When a Zn atom (bonded to 4 O; to 5 O without the defect; 3.76 Å from the defect) at interstitial H (charge -1; as H on metal; nearest metals Zn at 1.6 Å, Zn at 1.7 Å, Zn at 2.8 Å, Zn at 2.8 Å and Ga at 3.0 Å) in amorphous In-Ga-Zn oxide (In:Ga:Zn = 2:1:3) is calculated with r2SCAN (remark: not checked against measurements; a learned potential made the glass; usually not the lowest form at this charge; without the cell's charged background, about 0.2 eV higher per unit of positive charge; with the core hole its sign may differ), the initial-state contribution to the Zn 1s binding energy shift from the average over Zn atoms in the defect-free film is 0.43 eV and the initial-state Zn 1s core-level shift (CLS) from the same atom's binding energy in the pristine structure is -0.30 eV. When a Zn atom (bonded to 4 O; 2.48 Å from the defect) at an O vacancy holding two H (charge +2; as one H on metal and a hydroxyl; the missing O was bonded to 2 In, 1 Ga and 1 Zn; nearest metals In at 2.2 Å, Zn at 2.2 Å, In at 2.3 Å, Ga at 2.3 Å and In at 3.4 Å) in amorphous indium gallium zinc oxide with an atomic ratio of In:Ga:Zn = 5:1:3 is calculated with r2SCAN (remark: not checked against measurements; a learned potential made the glass; without the cell's charged background, about 0.2 eV higher per unit of positive charge; with the core hole its sign may differ), the initial-state contribution to the Zn 1s binding energy shift from the average over Zn atoms in the defect-free film is 0.17 eV and the initial-state Zn 1s core-level shift (CLS) from the same atom's binding energy in the pristine structure is -0.01 eV.